Q: What does DFT (r2SCAN) give for hexagonal Ag₄Pd₂GaAl in P6̄m2?
A: The crystallographic density Dx is 8.929 g/cm³, the average nearest-neighbor distance ⟨dNN⟩ is 2.661 Å, the lattice parameter a is 4.322 Å, the cell parameter along the c axis is 8.518 Å and the avg. NN distance at the Ag site (11 neighbors) is 2.866 Å.

Task: estimate the DFT (r2SCAN) result for tetragonal RbK₄CuO₂S in P4/mmm.
Answer: crystallographic density Dx 2.514 g/cm³, average nearest-neighbor distance ⟨dNN⟩ 2.454 Å, lattice parameter a 5.204 Å, cell parameter along the c axis 9.010 Å and avg. NN distance at the S site (12 neighbors) 3.532 Å

Q: What does DFT (r2SCAN) give for CuCdZn5Se7 in R3m?
A: The crystallographic density Dx is 5.413 g/cm³, the average nearest-neighbor distance ⟨dNN⟩ is 2.451 Å, the lattice parameter a is 4.012 Å, the cell parameter along the c axis is 69.70 Å and the avg. NN distance at the Cu site (4 neighbors) is 2.412 Å.

Task: estimate the DFT (r2SCAN) result for orthorhombic Y₄GaN₅ in Immm.
Answer: crystallographic density Dx 5.985 g/cm³, average nearest-neighbor distance ⟨dNN⟩ 2.343 Å, lattice parameter a 3.377 Å, unit cell dimension b 4.858 Å, cell parameter along the c axis 16.76 Å and avg. NN distance at the Y site (6 neighbors) 2.414 Å

Q: What does hybrid DFT (HSE06) give for CuGaSeS in I212121?
A: The crystallographic density Dx is 4.949 g/cm³, the average nearest-neighbor distance ⟨dNN⟩ is 2.340 Å, the lattice parameter a is 5.476 Å, the unit cell dimension b is 5.528 Å, the cell parameter along the c axis is 10.83 Å and the mean S–neighbor distance (4 nearest neighbors) is 2.319 Å.

Task: estimate the DFT (r2SCAN) result for tetragonal La₂IrCuC in P4/mmm.
Answer: crystallographic density Dx 8.289 g/cm³, average nearest-neighbor distance ⟨dNN⟩ 2.493 Å, lattice parameter a 5.333 Å, cell parameter along the c axis 3.843 Å and avg. NN distance at the Ir site (2 neighbors) 1.921 Å

Q: What does DFT-PBEsol give for tetragonal ZrAu₂ in I4/mmm?
A: The crystallographic density Dx is 14.72 g/cm³, the average nearest-neighbor distance ⟨dNN⟩ is 2.883 Å, the lattice parameter a is 3.541 Å, the cell parameter along the c axis is 8.733 Å and the avg. NN distance at the Zr site (10 neighbors) is 2.903 Å.
Measurements on it find a = 3.53 Å (MoSi2 type).

Q: What does DFT-PBEsol give for Mo6PtCu in Pm-3?
A: The crystallographic density Dx is 11.68 g/cm³, the average nearest-neighbor distance ⟨dNN⟩ is 2.502 Å, the lattice parameter a is 4.913 Å and the avg. NN distance at the Cu site (12 neighbors) is 2.739 Å.